{"formula": "clean anatase TiO2(101) surface", "case": "surface Ti atom (bonded to 5 O, and to N of the adsorbate; 0.7 Å below the adsorbate-free surface's top heavy atom; one of 2 alike) beside intact adsorbed SiMe2(NMe2)2, coverage 0.86 per nm²", "xc": "r2SCAN+rVV10", "min. Ti-O bond distance [Å]": 1.84, "maximum bond distance r_max(Ti–O) [Å]": 2.06, "Ti(surface)-N(adsorbate) bond distance [Å]": 2.42}